Calculated properties

We ran r2SCAN+rVV10 on RbMn2Zn2As3 in P-4m2 and found that its mean atomic volume is 22.1 Å³ per atom.
When orthorhombic manganese iron chromium oxide MnFeCrO₄ in Imma is calculated with DFT-r2SCAN, the mean atomic volume is 10.6 Å³ per atom.